wurtzite GaN [P63mc], Li on Ga's site next to Mg on Ga's site, charge -1, spin 1, about Cs symmetry, nucleus: Ga with 4 N at 1.92 to 1.96 Å, 5.13 Å from the atom with the most spin / HSE / ⁶⁹Ga nuclear quadrupole coupling eQV_zz/h 13.9 MHz / asymmetry parameter η 0.48 / net spin within the atom's Voronoi cell -0.005 electrons / s-projected spin magnetization within the atom's PAW sphere -0.005 electrons / integrated p spin density inside the atomic PAW sphere -0.011 electrons / integrated d spin density inside the atomic PAW sphere 0.010 electrons
beta-gallium oxide, Mg dopant on a Ga site neighboring a Fe dopant on a Ga site ($\mathrm{Mg_{Ga}}$–$\mathrm{Fe_{Ga}}$), charge 0, spin 2, on the Ga site with 6 O at a mean 2.00 Å and the Ga site with 6 O at a mean 2.00 Å, about C1 symmetry, nucleus: Ga with 6 O at 1.92 to 2.11 Å, 3.06 Å from the atom with the most spin / HSE / ⁶⁹Ga nuclear quadrupole coupling eQV_zz/h 14.2 MHz / asymmetry parameter η 0.39 / net spin within the atom's Voronoi cell 0.003 electrons / s-projected spin magnetization within the atom's PAW sphere 0.002 electrons / integrated p spin density inside the atomic PAW sphere 0.002 electrons